Simulation summary

| Crystal | Space group | Functional | Energy of formation [eV/atom] |
|---|---|---|---|
| U₂O₂Te | No. 139 | SevenNet-0 (machine-learned potential) | -2.29 |
| Mg₃BeCd₂Se₆ | No. 1 | r2SCAN | -1.12 |